First-principles data

| compound | system | functional | remark | result |
|---|---|---|---|---|
| NH2/NH-terminated amorphous Si3N4 (4.3 NH2/nm², 4.3 NH/nm²) | bis(ethylcyclopentadienyl)ruthenium adsorbed on a full inhibitor layer of trichloro(propyl)silane (bound by Si(nPr)Cl3 + H* → SiC3H7Cl2* + HCl; 2.6 per nm²), 1.16 nm² surface unit cell, gas-phase pressure of 10 Pa | transition-state theory on rev-vdW-DF2//r2SCAN+rVV10 | not checked against measurements; one patch of a glass that a learned potential made; the slab has a lower form; with estimated vibrations | log10 of the fractional coverage of physisorbed or chemisorbed intact molecules in equilibrium with the gas at 250 °C, not counting reactions -7.4 |
| solution-phase reaction H3PO4 + Si(OH)3(OSiH3) → Si(OH)3(OP(O)(OH)2) + SiH3(OH) (solvent: water) | 1 M in pure H2O, no dissociation, no explicit solvent waters | ωB97M-V/C-PCM//B3LYP-D4 | checked against only a few measurements | ΔG_rxn at 25 °C 11.0 kJ mol⁻¹ |
| the gas-phase dissociation GaMe2(OCH2CF3)⁻ → GaMe(OCH2CF3) + CH3⁻ | - | ωB97M-V//ωB97X-D3(BJ) | not checked against measurements | dissociation energy at 0 K 3.49 eV |
| second transition state in the aqueous cleavage of the Si-Si bond of SiH2-SiH2 in the ring SiH2(SiH2)5 (a cluster model of amorphous silicon) by OH⁻ | 3 further explicit waters, etchant at 1 mol/L, associative path; at this point: Si-Si breaks | B3LYP-D4/C-PCM | - | Si–Si distance to the leaving group 2.497 angstrom; absolute value of the imaginary frequency 106 cm-1 |
| inward diffusion of H at the W(110) surface | 1.8 H atoms/nm², from its most stable site up to 2.15 Å deep to that 2.15 to 4.3 Å deep | RPBE on rescaled rev-vdW-DF2 geometries | - | overall classical barrier height (ZPE excluded) 0.37 eV |
| wurtzite GaN co-doped with Li (12.5% of cation sites) and Ti (25% of cation sites) | σ = 0, single SQS configuration, Ga30Ti12Li6N48 | r2SCAN+rVV10 | - | mean Born effective charge of nitrogen at right angles to the c axis -2.76 e; average Born effective charge of N along the c axis -2.96 e |
| Al(NMe2)3 adsorbed on fluorinated α-Al2O3(0001), with 15.3 bridging F per nm² | coverage 0.73 × 10¹⁴ cm⁻², molecular state | r2SCAN+rVV10 | - | E_def(surface) 0.00 eV; E_def(adsorbate) 0.03 eV; interaction term of the adsorption energy, with adsorbate and surface in their deformed geometries -0.64 eV; nonlocal dispersion contribution to the adsorption energy -0.51 eV |
| S_ads on free-standing monolayer puckered GeS | - | hybrid DFT (HSE06) | the defect holds the carrier little better than the perfect sheet does; the same atoms are lower as another defect; such values missed their lab check | (-1/-2) CTL above the VBM 2.63 eV; (-1/-2) CTL below the CBM -0.17 eV; CTL (-1/-2) w.r.t. vacuum -2.96 eV |
| SiO2 (amorphous, dried, strained and exposed Si, free OH: 1.4/nm²) | Br atom (in Br3Hf; bonded to Hf; one of 2 alike) of reacted HfBr4 (split into Br3Hf (on O and Si) and Br (on Si)), surface coverage 0.69 nm⁻² | r2SCAN ΔSCF on r2SCAN+rVV10 geometries | its lab check passed, but had no case like this; one small patch, and a learned potential made the glass; the surface is metastable, as it has a lower form; other products may be lower | bromine 3d5/2 ionisation energy referred to the adsorbate-free surface's vacuum level after calibration against a single measured line 74.49 eV |
| bare Cu(111) | reaction [C5H9O2]* + Hf(NMe2)4 → NMe2* + [C5H9O2]Hf(NMe2)3* (Hf(NMe2)4 = tetrakis(dimethylamido)hafnium) at a full inhibitor layer of pivalic acid (bound by tBuCOOH → C5H9O2* + ½ H2; 3.4 per nm²), 1.48 nm² cell, gas at 10 Pa | transition-state theory on rev-vdW-DF2//r2SCAN+rVV10 | not checked against measurements; from a constrained structure, not a true saddle; with estimated vibrations | log10 of net reaction events per site per second at 150 °C, disregarding competing reactions -29.3; log10 of net reaction events per site per second at 250 °C, disregarding competing reactions -24.8; log10 of net reaction events per site per second at 350 °C, disregarding competing reactions -21.6 |
| NO/Ru(10-11) | - | RPBE//rev-vdW-DF2 | the same calculation in rev-vdW-DF2 missed its lab check | adsorption energy, with more negative values meaning stronger binding -2.15 eV; energy of formation from NH3(g), H2O(g) and H2(g) 1.94 eV |
| reaction BFBr2(g) + e⁻ → BFBr(g) + Br⁻(g) | - | r2SCAN-D4//ωB97X-D3(BJ) | not checked against measurements | reaction threshold energy from thermochemistry at 0 K 0.89 eV |